First-principles data

Within r2SCAN+D3(BJ)-ATM, the Ir_Hg defect in zinc-blende HgS (sublattice concentration 1/16) (remark: doubtful: the moment doesn't fit the electron count, so bands are partly filled on this k-mesh) is found to have a net spin magnetic moment per cell of 2.037 μ_B and a maximum local spin moment of 0.973 μ_B.
Within r2SCAN, the v_Nb⁰ defect in Ba₃NaNbO₆ in No. 167 (44 atoms per supercell) is found to have a net spin magnetic moment per cell of 5 μ_B and a maximum local spin moment of 0.766 μ_B.
The Te_Br defect (site 1 of 2) in BrCl₃Sb in No. 1 (sublattice concentration 1/6) was studied in LDA, where its net spin magnetic moment per cell equals 1 μ_B and its maximum local spin moment equals 0.722 μ_B.
The Sb_S defect (site 2 of 3) in CaPS₃ in No. 14 (sublattice concentration 1/24) was studied in r2SCAN, where its net spin magnetic moment per cell equals 1 μ_B.
The La_Y defect in CoO₁₄S₂Te₂Y₂ in No. 2 (sublattice concentration 1/4) was studied in PBEsol, where its net spin magnetic moment per cell equals 6 μ_B and its maximum local spin moment equals 2.524 μ_B.
The v_Ag⁰ defect in Ag₂CrGaO₄ in No. 12 (32 atoms per supercell) was studied in GAM (remark: doubtful), where its net spin magnetic moment per cell equals 0.175 μ_B and its maximum local spin moment equals 2.838 μ_B.
Within HSE06, the Zn_In defect (next to 1 As and 3 Sb) in Al₂As₂InSb in No. 156 (sublattice concentration 1/8) (remark: doubtful) is found to have a net spin magnetic moment per cell of 0.000 μ_B and a maximum local spin moment of 0.000 μ_B.
The Pb_Cr defect in AsCrO₄ in No. 62 (sublattice concentration 1/8) was studied in PBEsol, where its net spin magnetic moment per cell equals 20 μ_B and its maximum local spin moment equals 2.501 μ_B.